We ran r2SCAN+rVV10 on a SnS-type SnGeSSe monolayer with Ge and S on top and Sn and Se on the bottom (uniform polarization reversal at fixed lattice, at the transition state) (remark: not checked against measurements) and found that its Sn-S distance for Sn with 5 neighbors is 2.52 Å, its minimum Sn–Se distance for 5-fold coordinated Sn is 2.81 Å, its longest Sn-Se distance for 5-coordinate Sn is 3.24 Å, its Ge-Se distance for Ge with 5 neighbors is 2.46 Å, its minimum Ge–S distance for 5-fold coordinated Ge is 2.66 Å and its longest Ge-S distance for 5-coordinate Ge is 3.44 Å.